Simulation summary

formula; symmetry; theory; remark; energy of mixing ΔE_mix (reference states: La₄Zr₃O₁₂ and La₄Si₃O₁₂, both in space group R3̄) [meV atom⁻¹]
rhombohedral La₄ZrSi₂O₁₂; R3̄, rhombohedral; MACE-MPA-0 (machine-learned potential); doubtful: the cell and its end members may not have kept one structure; 13.28